1. Pa2Ni2In in P4/mbm: r2SCAN shear modulus G 51 GPa, elastic modulus 137 GPa
2. BaMgSi in P4/nmm: r2SCAN+rVV10 shear modulus G 26 GPa, elastic modulus 63 GPa
3. Li3MnF6 in P1: r2SCAN+U shear modulus G 30 GPa, elastic modulus 77 GPa
4. Sr2PtInGaAs3 in P3m1: r2SCAN shear modulus G 33 GPa, elastic modulus 84 GPa